{"compound": "LaInPO (0001)", "space_group": "R-3m", "system": "outermost layer O, subsurface La, from the bulk band edges", "method": "HSE06", "conduction band minimum below the vacuum level [eV]": 1.25}
{"compound": "2H-gold (10-11)", "system": "outermost layer Au, subsurface Au", "method": "r²SCAN", "outward relaxation of surface Au atoms relative to the slab center [Å]": -0.09}
{"compound": "AgZnPS4 (110)", "space_group": "Pna21", "system": "outermost layer S, subsurface AgS, from the bulk band edges", "method": "r²SCAN", "ionization potential (IP) [eV]": 6.73}
{"compound": "NiAs-type MgTe", "space_group": "P63/mmc", "system": "(11-24) surface, ending in MgTe over MgTe", "method": "r2SCAN+rVV10", "outward relaxation of surface Mg atoms relative to the slab center [Å]": -0.31, "outward relaxation of surface Te atoms relative to the slab center [Å]": 0.13}